{"compound": "MgO", "space_group": "Fm-3m", "system": "Pb(Mg) center, charge +1, spin 1/2, about Oh symmetry", "method": "HSE06", "N↑ − N↓ summed over all Mg atoms [electrons]": 0.02, "N↑ − N↓ summed over all O atoms [electrons]": 0.68, "N↑ − N↓ summed over all Pb atoms [electrons]": 0.29}